Simulation summary

methyl-functionalized amorphous SiO₂ (model of SiOCH) with 2.8 Si-CH₃/nm² and 1.4 OH/nm², reaction O-H* + Ru(PhEt)(Et-chd) → O-Ru(PhEt)(Et-chd·H)* (Ru(PhEt)(Et-chd) = (1-ethyl-1,4-cyclohexadiene)(ethylbenzene)ruthenium) at a full inhibitor layer of acetic acid (bound by AcOH + OH* → C2H3O2* + H2O; 0.7 per nm²), cell footprint 1.45 nm² by optB88-vdW//r²SCAN+rVV10 (remark: not checked against measurements; crowded by its periodic images; one patch of a glass that a learned potential made; the slab may have a lower form) => activation barrier from the adsorbed state 1.81 eV
bare TiN (100) substrate, intact adsorbed AlCl3, areal coverage of 0.86 per square nanometer by r²SCAN on r²SCAN+rVV10 geometries => work function Φ of the adsorbate/substrate system 3.55 eV
a-InGaZnO₄ (low density, 5.53 g/cc), In atom (neighbours O at 2.09, 2.12, 2.12, 2.21 and 2.51 Å; nearest metal Ga at 3.13 Å; 2.74 Å from the defect) at interstitial H (charge +1; as a hydroxyl; nearest metals Zn at 2.5 Å, In at 2.6 Å, In at 2.6 Å, In at 2.7 Å and Ga at 2.9 Å) by r2SCAN (remark: not checked against measurements; a learned potential made the glass; without the cell's charged background, about 0.2 eV higher per unit of positive charge; with the core hole its sign may differ) => initial-state In 1s core-level binding energy shift relative to the In average in the defect-free film 0.82 eV, initial-state In 1s core-level binding energy shift relative to the same atom in the defect-free structure 0.65 eV
aqueous cleavage of the Zn-O bond of Zn(OH)(H2O)2-OIn(OH)2(H2O) (a cluster model of an oxide of In, Ga, Zn or Sn, such as IGZO or ITO) by oxalic acid, extra explicit H2O: 3, etchant: 1 mol/L, path: alternative to lowest found, mechanism: metal binds incoming group first by ωB97M-V/SMD//B3LYP-D4 (remark: this method missed its lab check; the vibrations don't confirm a saddle; the metal has fewer neighbors than in many solids, so may react far more easily than its film; the metal may hold too few waters; ωB97M-V's barriers on metals are below measured ones; forms with a further bridge, which can be much lower, were left out) => Gibbs free energy of activation ΔG‡ at 25 °C for the greatest climb from the reactants or any previously reached minimum 44.8 kJ/mol
reaction CH₂NH* → CH₂* + NH* on Si-terminated PtSi(011) (axes b < a < c) by optB88-vdW//rev-vdW-DF2 (remark: not checked against measurements; the surface itself rearranges) => reaction energy relative to isolated adsorbed species, without coadsorbate interactions 0.73 eV
P21/c-HfO₂, on a (101) polar-phase template at -2% epitaxial strain, each phase in its own minimum-energy orientation by r²SCAN+rVV10 (remark: not checked against measurements; the monoclinic phase is strongly distorted) => mean static k value at fixed strain 29.3, static permittivity normal to the film (at fixed strain, with its long axis at about 45° to the film's normal, its twofold axis in the film's plane and the normal within its acute angle) 21.6, mean electronic dielectric constant 4.56, lowest principal clamped static permittivity ε^S 15.5, intermediate principal static dielectric constant at constant strain 22.9, highest principal component of the static clamped-strain permittivity 49.5
dissociative electron attachment to gas-phase SnOF₂ yielding O⁻ and SnF₂ by ωB97M-V//ωB97X-D3(BJ) (remark: not checked against measurements) => 0 K thermochemical limit for the reaction 0.33 eV
Al(C₂H₅)Cl₂ on the Al-terminated (110) surface of Al₃Ti by RPBE//rev-vdW-DF2 (remark: the same calculation in rev-vdW-DF2 missed its lab check on binding energies) => G_ads (harmonic), 10 Pa, 200 °C 0.49 eV, G_ads (harmonic), 10 Pa, 300 °C 0.76 eV, G_ads (harmonic), 10 Pa, 400 °C 1.03 eV